First-principles data

monoclinic S₄Se₂TiZr₂ (space group Cm, monoclinic), two-dimensional (2D) nanosheet, 2-layer stack / LDA (remark: doubtful) / VBM depth below vacuum: 6.00 eV